MnSi2, thin (001)-oriented layer, ~15 Å thick, outermost Si replaced by Sn; DFT-r2SCAN; net magnetization: 0.47 μB/atom
AuIn8Pd6(10-11) slab (space group No. 148), 12.5 Å thick; PET-OMat-S (machine-learned potential); surface energy per unit area: 0.83 J/m2
AsC2SnTa4(11-20) slab (space group No. 187), 8.1 Å thick; DFT-HSE06; calculated band gap: 0.00 eV
Co5IrSc6(010) slab (space group No. 65), 13.1 Å thick; DFT-r2SCAN; E_vac − EF: 4.03 eV
Mg2Zn3O5 (space group C2); MACE-MPA-0+D3(BJ) (machine-learned potential); V/N: 12.0 A^3/atom
Sr3La3Si4 (space group C2), neutral Sr-on-La antisite (site 1 of 2), 30-atom cell; DFT-HSE06; electronic DOS in a window of about ±0.4 eV centered on the Fermi energy: 0.511 states/eV per atom
ordered GaP0.375As0.375Sb0.25 (space group No. 38), neutral Ga vacancy (next to 4 P), 32-atom simulation cell, with respect to the elemental phases; PET-OMAD-S+D3(BJ) (machine-learned potential); ΔEf: 3.63 eV
Ba2Au5Sb2As (space group P-4m2); PET-OMat-S (machine-learned potential); elastic stiffness coefficient c44: 7.08 GPa; ω_max(Γ) of the simulation cell: 142.1 1/cm; Poisson's ratio (Hill): 0.412; longitudinal sound speed in the polycrystalline material: 2.715 km s⁻¹; transverse sound velocity vt of the polycrystalline aggregate: 1.052 km s⁻¹; Debye temperature (elastic): 118.5 K
Ni4Cu3Al7 (space group Amm2), Zn substituting for Ni (site 3 of 4), 12.5% Zn; mBEEF; electronic DOS in a window of about ±0.4 eV centered on the Fermi energy: 0.275 states/eV per atom
Cu13Pd3 (space group No. 38), neutral Pd vacancy (next to 11 Cu and 1 Pd), supercell of 32 atoms; r2SCAN+rVV10; electronic DOS in a window of about ±0.4 eV centered on the Fermi energy: 0.299 states/eV per atom
ordered TaPtSi0.25Ge0.75 (space group No. 8); SOGGA; electronic DOS in a window of about ±0.4 eV centered on the Fermi energy: 0.340 states/eV per atom; mixing enthalpy with respect to P21/m TaPtGe and P21/m TaPtSi: 5.160 meV atom⁻¹
ordered Hf0.75Ti0.25S1.5Se0.5 (space group No. 8); HSE06+D3; a: 13.65 Å; cell length b: 3.597 Å; cell parameter along the c axis: 12.44 Å; ρ: 5.689 g/cm³; mean nearest-neighbor separation: 2.504 Å; β (conventional cell): 116.8 degrees
GePt8(110) slab (space group No. 139), 11.7 Å thick; DFT-r2SCAN; mean nearest-neighbor separation: 2.667 Å; distance between the top and bottom atomic planes of the slab: 9.593 Å; smallest interatomic separation: 2.588 Å
ordered Cs0.2Rb0.8Br(110) slab (space group No. 139), 6.9 Å thick; DFT-HSE06; calculated band gap: 5.26 eV
LiErNiSn (space group F-43m); DFT-PBEsol; a: 6.458 Å; ρ: 8.671 g/cm³; mean nearest-neighbor separation: 2.796 Å; average distance between Er and its 8 nearest neighbours: 2.796 Å
cubic BAs (space group F-43m), Cu substituting for B, 1 in 27; PBEsol+D3(BJ) (remark: doubtful: it includes the strain energy of another functional's geometry); substitutional energy: 2.25 eV